Simulation summary

Within DFT-HSE06, Ni in an interstitial position in rhombohedral yttrium oxide fluoride is found to have a distance from the Ni atom to its nearest neighbour, O (charge +4) of 1.94 Å, a distance from the Ni atom to its nearest neighbour, O (charge +3) of 1.93 Å, a distance from the Ni atom to its nearest neighbour, O (charge +2) of 2.16 Å, a distance from the Ni atom to its nearest neighbour, O (charge +1) of 2.01 Å, a distance from the Ni atom to its nearest neighbour, O (charge 0) of 1.96 Å and a distance from the Ni atom to its nearest neighbour, O (charge -2) of 2.06 Å.
Within DFT-r2SCAN, Ni on Zn's site in Zn2SnO4 (P4122) (on the 4a site with 6 O neighbours at a mean 2.13 Å) is found to have a distance from the Ni atom to its nearest neighbour, O (charge +2) of 1.91 Å, a displacement of the Ni atom from the lattice site (charge +2) of 0.13 Å, a distance from the Ni atom to its nearest neighbour, O (charge +1) of 1.93 Å, a displacement of the Ni atom from the lattice site (charge +1) of 0.13 Å, a distance from the Ni atom to its nearest neighbour, O (charge 0) of 2.06 Å and a displacement of the Ni atom from the lattice site (charge 0) of 0.09 Å.